DFT results

Within PBEsol, a (001) slab of frohbergite (iron ditelluride) (d_slab = 11.5 Å) (remark: doubtful) is found to have a density of states within about 0.2 eV of the Fermi level of 0.711 states/eV per atom. Within optB86b-vdW, a sheet of MoSTe [P-3m1] (1 layer) (remark: doubtful: it includes the strain energy of another functional's geometry) is found to have a formation energy of -0.5 eV/atom. ordered Si₀.₂₅Ge₀.₇₅ [P3m1, #156] was studied in PET-OMAD-S (machine-learned potential), where its formation energy equals 0.0 eV/atom. A V_Al× center (next to 4 P) in Al₂AsGaP₂ [P3m1, #156] (24-atom supercell, elemental reference states) was studied in PBE, where its formation energy equals 4.5 eV. Within PBEsol, a V_Se× center in ordered CdS₀.₅Se₀.₅ [R-3m, #166] (28 atoms per supercell) is found to have a density of states within about 0.4 eV of the Fermi level of 0.126 states/eV per atom. The (110) surface of PtAl [P4/mmm] (18.1 Å film) was studied in EAM (force field), where its surface energy equals 1.5 J/m2. A V_Co× center in BiCo [P6₃/mmc, #194] (32 atoms per supercell) was studied in PBEsol, where its density of states within about 0.4 eV of the Fermi level equals 0.970 states/eV per atom. the Al₅As₄GaP₂(010) surface [Cm, #8] (d_slab = 12.0 Å) was studied in PBE, where its ionization potential equals 5.3 eV.